Calculated properties

1. calcium iron oxide Ca₂Fe₂O₅ (Cmc2₁): r²SCAN+U crystallographic density D_x 4.32 g/cc, ΔE vs. competing phases 67 meV/atom; vs lab value: Ca2Fe2O5 (Pnma): density = 3.98 g/cm³
2. tau-AlMn (P4/mmm), neutral vacancy on the Mn sublattice (V_Mn), manganese-rich environment: DFT (r2SCAN) defect formation enthalpy ΔH_f 1.57 eV
3. Hf₇O₃₂Sr₁₆Te (P1): PBE0 formation energy -3.11 eV atom⁻¹
4. yttrium germanide YGe₃ (Cmcm): DFT (r2SCAN) formation energy -0.48 eV atom⁻¹